Simulation summary

Calculations on CdKSb [P4/nmm, tetragonal] ((001)-plane biaxial strain: -2%) with PBEsol (remark: doubtful: the k-mesh, or the interpolation on it, may be too coarse) yield a lowest zone-center optical phonon frequency (negative if imaginary) of 34.60 cm⁻¹. With MACE-MPA-0 (machine-learned potential), we obtain for NbS₄Ti [Cmmm, orthorhombic] a lowest zone-center optical phonon frequency (negative if imaginary) of 49.64 cm⁻¹.